Calculated properties

Crystal, Symmetry, Case, Theory, Remark, Average electron effective mass [mₑ]
AgInP₂Se₆, "P3̄1c, #163", "ultrathin sheet, 1 layer thick", HISS, -, 0.25
BiSBr, "P2₁/m, #11", "ultrathin sheet, N = 5 layers", r2SCAN+D3(BJ), -, 0.28
NaTaOCl₄, "C2/m, #12", "ultrathin sheet, 1 layer thick", r2SCAN+rVV10, -, 1.19
KSnBr₃, "Cmcm, #63", -, PBEsol, -, 0.47
CaSbO₄, "P1̄, #2", -, vdW-DF-cx, -, 0.83
BaHfS₃, "R3̄c, #167", -, r2SCAN+SOC, -, 0.34
CuAl₂PSe₂, "F222, #22", -, PBEsol, doubtful: it relaxed to a cell whose proportions differ from the given one's by over 8%, 0.22
Ca₂CdI₆, "P3̄1m, #162", -, r2SCAN+D3(BJ), doubtful, 0.58
TaO₂I, "Cmcm, #63", "ultrathin sheet, 1 layer thick", HSE12s, -, 0.32
La₄H₈Br₃Cl, "Pm, #6", -, rev-vdW-DF2, -, 2.99
Hf2ZrSnS8, C2/m, "sheet, 2 layers", r2SCAN+D3(BJ)-ATM+SOC, -, 0.39
Te₂Se, "P6₃mc, #186", "ultrathin sheet, 1 layer thick", r2SCAN+D4, -, 0.11
MgZnSc4Se8, F-43m, -, rev-vdW-DF2, -, 0.24
Sr₃SiS, "Imma, #74", -, r2SCAN, -, 0.25
H3CdSI3, P1, "sheet, 4 layers", LDA, -, 0.39
Sn2ZnO3, Pmn21, -, r2SCAN, -, 0.44
ordered Mg₀.₂Cd₀.₈Te, "R3m, #160", -, PBEsol+D3, -, 0.07
ordered AlP₀.₂As₀.₂Sb₀.₆, "Imm2, #44", -, r2SCAN+D3(BJ), -, 0.40
SnAt₂, "P6₃mc, #186", "ultrathin sheet, N = 3 layers", TASK, -, 0.22
ScTeI, "Pmmn, #59", "ultrathin sheet, N = 2 layers", HSE06+D3, doubtful, 0.46
WMo2S5Te, Cm, "sheet, 1 layer", HSE06+D3(BJ), -, 0.43
Ba₈Sb₃AsH₄, "I4mm, #107", -, mBJ, -, 0.32
Na4InRh3Se8, R-3m, -, PBEsol, -, 0.32
ordered Ba₀.₅Sr₀.₅GaF₅, "C2, #5", -, r2SCAN, -, 0.58
AuRhGeS₄, "Imma, #74", -, PBEsol, -, 0.32
ordered Mg₀.₂₅Hg₀.₂₅Zn₀.₅Se₀.₇₅S₀.₂₅, "Cm, #8", -, r2SCAN, -, 0.13
Bi4Sb2Se4Te5, Cm, "sheet, 2 layers", r2SCAN+D3(BJ), -, 0.12
ordered Sc₂Te₁.₇₅Se₁.₂₅, "P1, #1", -, r2SCAN, doubtful, 0.44
Ba2YO3F, P4/nmm, -, PBEsol, -, 0.70
Mo2SeTe3, Cm, "sheet, 2 layers", HSE06, -, 0.62
SnGeTe2S2, C2, -, PBEsol, -, 0.28
MgBrAt, "C2/m, #12", "ultrathin sheet, 1 layer thick", HSE06+D3, -, 0.26